Simulation summary

DFT (PBE) run on HfZrAs4 (space group Pmn21), (100) surface, 3.6 Å film finished: density of states within about 0.2 eV of the Fermi level = 0.237 states/eV per atom
PET-MAD-S 1.6 (machine-learned potential) run on W3MoO12 (space group No. 75), tungsten-site tantalum (site 1 of 3), substitution level 1/6 finished: substitution energy = -0.74 eV
PET-OMAD-S (machine-learned potential) run on Sb4SeTe5 (space group C2/m) finished: formation energy = -0.15 eV per atom
DFT (r2SCAN) run on B1 LiF, fluorine-site oxygen, substitution level 1/27 finished: net spin moment of the cell = 1 μB, largest spin moment on one atom = 0.766 μB
rev-vdW-DF2 run on GeTe (space group Ibam), sheet, 1 layer finished: ionization potential = 4.87 eV
BLYP run on 4H-SiC, (10-10) face, H-capped slab of thickness 5.4 Å finished: theoretical band gap = 3.42 eV [observed: bulk SiC (4H, P63mc): band gap 3.28 eV (300 K)]
DFT (LDA) run on WMoGe2Si2 (space group No. 99), (110) face, thickness t = 9.3 Å finished: work function = 4.60 eV
DFT (PBE) run on FeAs2 (space group Pnnm), (010) surface, 14.7 Å film (remark: doubtful) finished: surface energy = 1.30 J/m²